Al2ZnP2I2 (Fmm2), two-dimensional (2D) nanosheet, 2-layer by HSE (remark: doubtful: the k-points may have missed a band edge, or a crossing of bands) => ionization potential 5.46 eV
monoclinic TaLaO4, neutral missing O atom (site 3 of 4), supercell size: 24 atoms by GGA-PBE => mean outward shift of the defect site's first shell of neighbours 0.018 Å, largest shift of a host atom 0.166 Å
ordered Cd0.25Hg0.25Zn0.5S (P3m1) by GGA-PBEsol => theoretical smallest direct gap 0.725 eV
AlNa3GeSe (Ima2), (010) surface, film thickness 6.9 Å by GGA-PBEsol => electron affinity 2.11 eV
Be3MgO4 (P3m1) by GGA-PBE => shear modulus (Hill average) 78.96 GPa, Young's modulus (Hill average) 205.1 GPa, elastic constant C11 294.2 GPa, elastic constant C12 101.7 GPa, elastic constant C13 88.03 GPa
SnMg2PCl3 (P4/mmm), Si at the P position, 1/4 substitution by MACE-MPA-0 (machine-learned potential) => substitution energy 1.55 eV
ordered LiZn0.5Cd0.5As (P-4m2) by rev-vdW-DF2 => volume 19.5 Å³ per atom
TaTiRu2 (P4/mmm), (110) surface, 6.6 Å film by GGA-PBEsol => work function 4.67 eV
TaTiSiGe (Pmm2), neutral Ti-on-Ta antisite, supercell size: 32 atoms, reference: pure elements by GGA-PBE (remark: doubtful: it includes the strain energy of another functional's geometry) => formation energy -0.68 eV
MoS2, Cl at the S position in a sheet, Cl doping level: 12.5% by GGA-PBEsol (remark: doubtful: the moment doesn't fit the electron count, so bands are partly filled on this k-mesh) => net spin moment of the cell 0.518 μB, largest spin moment on one atom 0.123 μB
Bi2AgIrLu2 (R3m), Ru at the Ir position, 1/4 substitution by SCAN (remark: doubtful: it includes the strain energy of another functional's geometry) => substitution energy 0.95 eV
ordered SiTe1.5S0.5 (C2) by SevenNet-l3i5 (machine-learned potential) => volume 32.8 Å³ per atom
Sc2GaN3 (P-3m1), (10-10) surface, film thickness 5.5 Å by GGA-PBEsol => ionization potential 5.38 eV
bcc Nb by rev-vdW-DF2 => density of states within about 0.4 eV of the Fermi level 1.416 states/eV per atom
TaYO4 (I-4m2), (100) surface, film thickness 4.0 Å by GGA-PBEsol (remark: doubtful: it includes the strain energy of another functional's geometry) => surface energy 0.63 J/m²
SnNiAu, thin film exposing the (001) face, ≈12 Å thick, Sn → Sb substitution at the outermost Sn sites by r²SCAN+rVV10 => work function 4.78 eV